Calculated properties

With DFT-PBE, we obtain for Pt1 Si2 Zr1 in Pmc2$_1$, no. 26 (under uniaxial strain of +1% in the [010] direction) an electronic density of states near the Fermi level (within about 0.2 eV) of 0.490 states/eV per atom.

Calculations on Cu6 Pt1 in R-3m, no. 166 (under an applied pressure of 2.5 GPa) with WC yield an electronic density of states near the Fermi level (within about 0.2 eV) of 0.329 states/eV per atom.

Calculations on VGeSi in Fdd2 (-0.75% uniaxial strain along [100]) with LDA (VWN) yield an electronic density of states near the Fermi level (within about 0.2 eV) of 0.577 states/eV per atom.

Calculations on N2 Ti1 V1 in Pmm2, no. 25 (-1% (010) biaxial strain) with DFT (LDA) yield an electronic density of states near the Fermi level (within about 0.2 eV) of 0.732 states/eV per atom, an average band velocity magnitude at E$_F$ of 2.306 10⁵ m/s, a ΔE vs. the undeformed cell of 4.488 meV per atom and a half-trace of the in-plane stress tensor (compression negative) of -8.080 GPa.

Calculations on Pr1 Sb1 Te1 in P4/nmm, no. 129 with WC (remark: doubtful) yield an electronic density of states near the Fermi level (within about 0.2 eV) of 4.420 states/eV per atom.

Calculations on a 2D sheet of As1 Cr1 Se4 (biaxially strained in plane by +1.5%) with DFT-PBEsol yield an electronic density of states near the Fermi level (within about 0.2 eV) of 0.500 states/eV per atom, a spin polarization near the Fermi level of 23.55 %, a maximum site-projected spin moment of 2.363 μB, a ΔE vs. the undeformed cell of 4.414 meV per atom and an average in-plane stress (tensile positive) of 1.297 N/m.

Calculations on Bi3ZnN in Pm-3m with DFT-PBE yield an electronic density of states near the Fermi level (within about 0.2 eV) of 0.528 states/eV per atom.

Calculations on Ni1 Si4 Ti1 in F222, no. 22 with PW91 yield an electronic density of states near the Fermi level (within about 0.2 eV) of 0.560 states/eV per atom.

Calculations on FeCoNi2B4 in Pm with DFT-PBE yield an electronic density of states near the Fermi level (within about 0.2 eV) of 0.390 states/eV per atom.

Calculations on Hf1 Se1 Te1 in P3m1, no. 156 (same cell size and shape as PdTeSe) with DFT (r2SCAN) yield an electronic density of states near the Fermi level (within about 0.2 eV) of 0.198 states/eV per atom and an average band velocity magnitude at E$_F$ of 5.166 10⁵ m/s.

Calculations on Mn1 N1 V1 in I-4m2, no. 119 with DFT-PBEsol yield an electronic density of states near the Fermi level (within about 0.2 eV) of 0.694 states/eV per atom, a spin polarization near the Fermi level of 8.45 % and a maximum site-projected spin moment of 1.888 μB.

With DFT-PBE, we obtain for rock-salt HfC in Fm-3m an electronic density of states near the Fermi level (within about 0.2 eV) of 0.141 states/eV per atom, a Hill-averaged shear modulus G$_H$ of 183.1 GPa, a VRH Young's modulus of 438.2 GPa, a C11 of 512.0 GPa, a C12 of 104.8 GPa and a C44 of 170.7 GPa. Measurements on it find a shear modulus of 193 GPa (polycrystal, 298 K, C/Hf 0.967, adjusted to zero porosity), a Young's modulus of 424.4 GPa (NaCl type, 298 K, sample density 11.94 g/cm3, not fully dense), a C11 of 500 GPa (B1 NaCl, 298 K), a C12 of 114 GPa (B1 NaCl, 298 K) and a C44 of 180 GPa (B1 NaCl, 298 K).

With DFT (LDA), we obtain for Ge1 Ir1 Ru1 Si1 in P4mm, no. 99 (+1% (001) biaxial strain) an electronic density of states near the Fermi level (within about 0.2 eV) of 0.553 states/eV per atom and an average band velocity magnitude at E$_F$ of 4.323 10⁵ m/s.

Calculations on WPtPd2Si4 in Pm (on the lattice of CoPtPd2Si4) with BLYP yield an electronic density of states near the Fermi level (within about 0.2 eV) of 0.440 states/eV per atom.

With DFT (LDA), we obtain for Re1 S4 Sn1 in P-6m2, no. 187 an electronic density of states near the Fermi level (within about 0.2 eV) of 0.380 states/eV per atom.

Calculations on titanium (Ti) in Fm-3m, no. 225 with DFT (r2SCAN) yield an electronic density of states near the Fermi level (within about 0.2 eV) of 1.570 states/eV per atom, an average band velocity magnitude at E$_F$ of 3.466 10⁵ m/s and an energy with respect to the hexagonal close-packed structure of 70.89 meV per atom.

With DFT-PBEsol, we obtain for niobium nitride (NbN) in Fm-3m, no. 225 (under an applied pressure of 4.5 GPa) an electronic density of states near the Fermi level (within about 0.2 eV) of 0.464 states/eV per atom.

Calculations on Ge2 Hf1 Si2 Ti3 in Pm, no. 6 (under an applied pressure of 1.5 GPa) with vdW-DF-cx yield an electronic density of states near the Fermi level (within about 0.2 eV) of 0.283 states/eV per atom.

Calculations on Nb in Im-3m with DFT (r2SCAN) yield an electronic density of states near the Fermi level (within about 0.2 eV) of 1.450 states/eV per atom and an average band velocity magnitude at E$_F$ of 5.829 10⁵ m/s.

With DFT-PBE, we obtain for hcp ruthenium in P6$_3$/mmc, no. 194 (-1% (0001) biaxial strain) an electronic density of states near the Fermi level (within about 0.2 eV) of 0.762 states/eV per atom and an average band velocity magnitude at E$_F$ of 7.164 10⁵ m/s.

With DFT-PBE, we obtain for Hf1 Mo1 N2 in P-6m2, no. 187 an electronic density of states near the Fermi level (within about 0.2 eV) of 0.433 states/eV per atom.

Calculations on zirconium ditelluride (ZrTe$_2$) in P6$_3$/mmc, no. 194 with r2SCAN+rVV10 (remark: doubtful) yield an electronic density of states near the Fermi level (within about 0.2 eV) of 0.227 states/eV per atom.

Calculations on Hf2ZrNbSi4 in Pmm2 with DFT-PBEsol yield an electronic density of states near the Fermi level (within about 0.2 eV) of 0.477 states/eV per atom.

With DFT (LDA), we obtain for C1 N1 Zr2 in R-3m, no. 166 (+3% (0001) biaxial strain) an electronic density of states near the Fermi level (within about 0.2 eV) of 0.267 states/eV per atom and an average band velocity magnitude at E$_F$ of 7.780 10⁵ m/s.

Calculations on TiCrCN in P4/mmm with revPBE (remark: not the ground state) yield an electronic density of states near the Fermi level (within about 0.2 eV) of 0.552 states/eV per atom, an average band velocity magnitude at E$_F$ of 3.030 10⁵ m/s, a spin polarization near the Fermi level of 54.05 % and a maximum site-projected spin moment of 2.140 μB.

Calculations on C1 Ge1 Si1 Sn1 in Pmm2, no. 25 (under an applied pressure of 8 GPa) with DFT (LDA) yield an electronic density of states near the Fermi level (within about 0.2 eV) of 0.246 states/eV per atom and an average band velocity magnitude at E$_F$ of 8.753 10⁵ m/s.

Calculations on Si4 Ti1 W1 in F222, no. 22 with DFT-PBEsol yield an electronic density of states near the Fermi level (within about 0.2 eV) of 0.333 states/eV per atom.

With GFN1-xTB (tight binding), we obtain for TiPtSe4 in P-3m1 (+2% biaxial strain in the (0001) plane, other dimensions held) (remark: doubtful: it relaxed to a cell whose proportions differ from the given one's by over 8%) an electronic density of states near the Fermi level (within about 0.2 eV) of 0.836 states/eV per atom, a ΔE vs. the undeformed cell of 6.741 meV per atom and a half-trace of the in-plane stress tensor (compression negative) of 2.760 GPa.

Calculations on Cu1 Mn1 Pt1 in P3m1, no. 156 with DFT-PBEsol (remark: not the ground state) yield an electronic density of states near the Fermi level (within about 0.2 eV) of 0.828 states/eV per atom, an average band velocity magnitude at E$_F$ of 3.828 10⁵ m/s, a spin polarization near the Fermi level of -28.06 % and a maximum site-projected spin moment of 3.287 μB.

With DFT-PBE, we obtain for Al1 Cu1 Ni1 Ru1 in P4mm, no. 99 (under uniaxial strain of -2% in the [001] direction) an electronic density of states near the Fermi level (within about 0.2 eV) of 0.984 states/eV per atom and an average band velocity magnitude at E$_F$ of 2.596 10⁵ m/s.

With optB88-vdW, we obtain for Pd1 Si2 Ti1 in P2$_1$/m, no. 11 (under an applied pressure of 6 GPa) an electronic density of states near the Fermi level (within about 0.2 eV) of 0.341 states/eV per atom.

Calculations on Ge9 Sn1 in Imm2, no. 44 with PBE+SOC (remark: doubtful) yield an electronic density of states near the Fermi level (within about 0.2 eV) of 0.028 states/eV per atom.